Computed values

| Compound | Space group | System | Theory | Result |
|---|---|---|---|---|
| HfTa$_{2}$Sb (hafnium tantalum antimonide) | P4$_{2}$/mmc, #131 | - | r2SCAN | ΔH$_{f}$ -0.16 eV/atom |
| chalcopyrite LiAlTe$_{2}$ | - | - | r2SCAN | ΔH$_{f}$ -0.86 eV/atom |
| YSnSbO$_{6}$ | P312, #149 | - | a learned potential, Reuss's bound at 300 K, on a structure that the potential relaxed and DFT didn't | Reuss-averaged bulk modulus B$_{R}$ at room temperature (ML potential) 150.2 GPa |
| KHg$_{2}$AlTe$_{4}$ (potassium mercury aluminum telluride) | P3$_{1}$21, #152 | temperature: 300, mass of: K, mass: 132.9 | Boltzmann equation in r²SCAN, with K's mass set to 132.9 | share of κ$_{lat}$ due to interband phonon tunnelling at room temperature (r2SCAN, Boltzmann equation, mass substitution on one element) 40.00 %; four-phonon contribution to the total scattering rate of heat-carrying phonons at room temperature with one element's mass modified (BTE, r2SCAN) 17.0 %; κ-weighted median phonon MFP at room temperature with mass substitution on one element (Boltzmann transport, r2SCAN meta-GGA) 11.7 nm; lattice thermal conductivity along the a axis at room temperature from the Boltzmann transport equation in r2SCAN with the atomic mass of one element changed 0.28 W/m-K; κ$_{L}$ along b at room temperature (r2SCAN, phonon BTE, modified mass for one element) 0.28 W/m-K; κ$_{L}$ along c at room temperature (r2SCAN BTE, mass of one atomic species changed) 0.14 W/m-K |